{"formula": "titanium monosilicide", "sg": "Pnma", "case": "N at an interstitial site, ground-state configuration, N adjacent to 4 Ti and 2 Si", "xc": "r2SCAN", "minimum N-Ti distance [Å]": 1.95, "minimum N-Si distance [Å]": 2.09, "d(N–nearest ideal Ti site) [Å]": 1.79}
{"formula": "titanium", "sg": "P63/mmc", "case": "N hopping between interstitial positions, at the top of the highest barrier on the 3D diffusion pathway, 6 Ti neighboring N", "xc": "r2SCAN", "minimum N-Ti distance [Å]": 1.96, "d(N–nearest ideal Ti site) [Å]": 1.52, "jump length of N [Å]": 1.46}